Simulation summary

Formula  Functional  Remark  Migration barrier of the Ti_Rh–V_Rh complex [eV]
Ti diffusion in bulk fcc Rh  RPBE  the same calculation in r2SCAN missed its lab check  1.84